Compound & Space group & Theory & Colour parameter L* & a* coordinate in CIELAB color space & b* & C* (CIELAB color) \\
\hline
Fe$_{2}$Co$_{2}$Ni$_{2}$GaAl & P$\bar{4}$m2 & r²SCAN & 77 & 6 & -10 & 11 \\
Ta$_{2}$PtSe$_{4}$S$_{2}$ & C2/m & r²SCAN+rVV10 & 64 & -1 & 0.00 & 1 \\
CoNi & Pmma & r²SCAN & 87 & -1 & 2 & 2 \\
Sc$_{2}$ZrS$_{3}$ & P6$_{3}$/mmc & r²SCAN & 82 & -1 & 14 & 14 \\
Rh$_{2}$B & Fdd2 & r²SCAN & 81 & 0.00 & 8 & 8 \\
Sr$_{2}$CuGa$_{3}$Sn$_{4}$ & P$\bar{4}$m2 & r²SCAN & 82 & 1 & 2 & 2 \\
Co$_{2}$Te$_{3}$Se & C2/m & r²SCAN+rVV10 & 78 & -3 & 2 & 3 \\
Ta$_{4}$CoZn & P4/mcc & r²SCAN & 79 & 0.00 & 5 & 5 \\
Hf4InSiC2 & P-6m2 & r²SCAN & 76 & 2 & 6 & 6 \\
Ca$_{4}$Au$_{3}$Ge & Pmm2 & r²SCAN & 75 & 2 & 9 & 9 \\
SrPd$_{4}$SnP$_{2}$ & P4/mmm & r²SCAN & 74 & 9 & 7 & 12 \\
UOTe & P4/nmm & r²SCAN & 67 & 0.00 & 2 & 2 \\
Ag$_{5}$Se$_{2}$S & Imm2 & r²SCAN & 57 & -4 & 1 & 4 \\
PtZn$_{5}$ & Cmmm & r²SCAN & 88 & -2 & 5 & 5 \\
Zr$_{2}$Ti$_{2}$Co & C2/m & r²SCAN & 80 & 0.00 & 3 & 3 \\
CaSc$_{2}$Ga$_{6}$ & P6/mmm & r²SCAN & 80 & 1 & 0.00 & 1 \\